r²SCAN run on amorphous InGaZnO4 of low density (5.53 g/cm³), In atom (with a share of the trapped electrons; neighbours O at 2.13, 2.23 and 2.30 Å; nearest metal Zn at 2.82 Å; 4.48 Å from the defect) at interstitial H (charge -1; as a hydroxyl; nearest metals Zn at 2.3 Å, Zn at 2.4 Å, Ga at 3.0 Å, In at 3.0 Å and Zn at 3.0 Å) (remark: not checked against measurements; a learned potential made the glass; metals trap two of the electrons, and in HSE06 such forms are almost never as stable as charge +1; includes a lasting rearrangement of the glass; without the cell's charged background, about 0.2 eV higher per unit of positive charge; with the core hole its sign may differ) finished: ΔEB(In 1s, initial state) with respect to the pristine-film In average = 0.20 eV, initial-state chemical shift of the In 1s XPS binding energy from the same atom's defect-free value = 0.00 eV
r²SCAN run on amorphous In-Ga-Zn-O (In:Ga:Zn = 3:1:1), In atom (bonded to 6 O; 3.99 Å from the defect) at an O vacancy holding one H (charge +1; as H on metal; the missing O was bonded to 3 In; nearest metals In at 2.1 Å, In at 2.1 Å, In at 2.1 Å, Ga at 3.5 Å and In at 3.8 Å) (remark: not checked against measurements; a learned potential made the glass; without the cell's charged background, about 0.2 eV higher per unit of positive charge; with the core hole its sign may differ) finished: ΔEB(In 1s, initial state) with respect to the pristine-film In average = 0.30 eV, initial-state chemical shift of the In 1s XPS binding energy from the same atom's defect-free value = 0.22 eV
r²SCAN run on amorphous In-Ga-Zn oxide (In:Ga:Zn = 2:2:1), In atom (bonded to 5 O; 3.89 Å from the defect) at interstitial H (charge -1; as H on metal; nearest metals In at 1.8 Å, Ga at 1.9 Å, Zn at 3.3 Å, In at 3.4 Å and In at 3.4 Å) (remark: not checked against measurements; a learned potential made the glass; usually not the lowest form at this charge; includes a lasting rearrangement of the glass; without the cell's charged background, about 0.2 eV higher per unit of positive charge; with the core hole its sign may differ) finished: ΔEB(In 1s, initial state) with respect to the pristine-film In average = -0.34 eV, initial-state chemical shift of the In 1s XPS binding energy from the same atom's defect-free value = 0.00 eV
r²SCAN run on amorphous In-Ga-Zn-O (In:Ga:Zn = 4:1:1), In atom (bonded to 5 O and 2 H; to 6 O without the defect; 2.17 Å from the defect) at an O vacancy holding two H (charge 0; as two H on metals; the missing O was bonded to 3 In and 1 Ga; nearest metals In at 2.2 Å, In at 2.2 Å, In at 2.2 Å, Ga at 2.3 Å and In at 3.1 Å) (remark: not checked against measurements; a learned potential made the glass; with the core hole its sign may differ) finished: ΔEB(In 1s, initial state) with respect to the pristine-film In average = 0.32 eV, initial-state chemical shift of the In 1s XPS binding energy from the same atom's defect-free value = 0.49 eV